[r2SCAN+rVV10] RbSe3SnSr (Cmcm, #63): bare Drude plasma energy = 2.51 eV, minimum unscreened ħω_p over polarizations = 0.14 eV, lowest plasmon frequency = 1.80 eV, interband absorption edge = 2.43 eV, extent of the optically clear region above the plasmon energy = 0.62 eV, solar energy absorption of an opaque layer = 72 %
[r2SCAN+rVV10] IrSe2TeY4 (P2/m, #10): avg. Bader charge (Y) = 1.74 e, avg. Bader charge (Ir) = -2.51 e, avg. Bader charge (Te) = -1.44 e, avg. Bader charge (Se) = -1.50 e
[r2SCAN] Cu2S4TiZn (I-42m, #121): bulk modulus B0 = 84 GPa
[r2SCAN] F6FrRu (R-3m, #166): net spin moment = 0.00 μB/atom
[r2SCAN+U] SrFe2F6 (C2/m): b-axis hole effective mass = 48 mₑ
[r2SCAN+U+rVV10] Br2Cl2CuFe (C2, #5): convex hull distance ΔE_hull = 92 meV per atom, density = 3.76 g/cc
[r2SCAN] Pd8Sr3Y (R3m, #160): energy width ΔE of the hyperbolic window = 0.00 eV, average interband ε₂ between 800 and 2500 nm = 28
[r2SCAN+rVV10] PuHCl4 (P-1): intralayer electron effective mass = 28 mₑ, me* (DOS) = 12 mₑ, conduction-band effective DOS at room temperature = 1.1e+21 per cm³, gap to the next-higher conduction band in the same spin channel = 0.00 eV, energy distance to the bottom of the conduction band of opposite spin = 1.62 eV, mh* (∥ layers) = 47 mₑ
[r2SCAN+rVV10] F2I2O6S2 (P2_12_12_1, #19): convex hull distance ΔE_hull = 0.0 meV per atom, atomization energy per atom = 3.50 eV/atom, density = 3.56 g/cc, DFT+SOC formation energy = -1.171 eV/atom
[r2SCAN] Ga4Ir3 (R-3m, #166), 193Ir Mössbauer spectrum: average Mössbauer isomer shift (IS) referenced to iridium metal = -0.61 mm/s
[GW (G0W0 from r2SCAN)] Sr4SbAsO (I4mm): computed minimum vertical gap between the valence and conduction bands = 2.32 eV, renormalisation factor Z at the valence-band maximum = 0.77, Z_CBM = 0.79, computed electronic band gap Eg with SOC included = 2.12 eV, computed smallest direct gap including spin–orbit coupling (SOC) = 2.18 eV
[r2SCAN+U] CaNiO6Ti2 (C2/c, #15): me* (DOS) = 13 mₑ, conduction-band effective DOS at room temperature = 1.2e+21 per cm³, gap to the next-higher conduction band in the same spin channel = 0.00 eV, energy distance to the bottom of the conduction band of opposite spin = 0.02 eV, effective mass (holes) = 3.7 mₑ, hole DOS mass mdh = 4.2 mₑ
[r2SCAN] Cu3Ga2Sr (P6/mmm, #191): wavelength of the reflectance dip = 540 nm, reflectivity at the dip = 56 %
[r2SCAN+rVV10] Ba3HfS5 (I4/mcm, #140): NN Hf–S separation = 2.35 Å, NN Ba–S separation = 3.07 Å
[r2SCAN+U] Ba2Cr7Ga2O22Sn2Zn2 (P-3m1, #164): Ga 4p electron count per atom (filled states) = 0.8, band center ε_4p − EF of occupied Ga states = -4.38 eV, Cr 3d electron count per atom (filled states) = 4.1, band center ε_3d − EF of occupied Cr states = -2.63 eV, Sn 5s electron count per atom (filled states) = 0.6, band center ε_5s − EF of occupied Sn states = -7.43 eV
[r2SCAN+SOC] Mn2TaGa (Fm-3m): manganese orbital moment m_orb for S ∥ a = -0.017 μ_B, tantalum orbital moment m_orb for S ∥ a = -0.054 μ_B